Calculated properties

Q: What does PBEsol give for tetragonal InH$_{2}$F (P4/mmm, No. 123) (-1.5% uniaxial strain along [001])?
A: The DOS near E$_{F}$ (about ±0.2 eV) is 0.067 states/eV per atom, the strain energy is 2.636 meV per atom and the σ (uniaxial, tension positive) is -3.680 GPa.

Task: estimate the LDA result for Ge2InSbTe5 (P3m1) (-0.5% uniaxial strain along [11-20]).
Answer: DOS near E$_{F}$ (about ±0.2 eV) 0.326 states/eV per atom

Task: estimate the r2SCAN result for Ta3NbC4 (P-6m2) (remark: doubtful).
Answer: DOS near E$_{F}$ (about ±0.2 eV) 0.448 states/eV per atom

Q: What does PBEsol give for hexagonal MoTaTe$_{4}$ (P$\bar{6}$m2, No. 187) (+2% biaxial strain in the (0001) plane)?
A: The DOS near E$_{F}$ (about ±0.2 eV) is 0.525 states/eV per atom.

Task: estimate the LDA result for Ti3NbSi4 (Pmmm).
Answer: DOS near E$_{F}$ (about ±0.2 eV) 0.560 states/eV per atom

Q: What does rSCAN give for orthorhombic TiWB$_{3}$ (Cmcm, No. 63)?
A: The DOS near E$_{F}$ (about ±0.2 eV) is 0.365 states/eV per atom.

Q: What does LDA+SOC give for TaMoS2Se2 (P3m1)?
A: The DOS near E$_{F}$ (about ±0.2 eV) is 0.409 states/eV per atom.

Q: What does LDA give for Ga4N3As (Pmm2)?
A: The DOS near E$_{F}$ (about ±0.2 eV) is 0.088 states/eV per atom.